{"formula": "LiMgPO4", "sg": "Pnma", "xc": "r²SCAN with spin–orbit coupling", "valence-band spin splitting [meV]": 0.00, "linear spin-splitting coefficient for holes [eV Å]": 0.00, "spin splitting ΔCB [meV]": 0.00, "spin-splitting parameter α of the conduction band [eV Å]": 0.00}